First-principles data

Compound; Symmetry; Theory; Saturation magnetization [T]
CaTiVO5; C2/c; r2SCAN+U; 0.12